cubic Mg₂Ge by HSE06 -> calculated energy gap 0.52 eV; vs experiment: band gap 0.57 eV (CaF2 type, indirect, optical)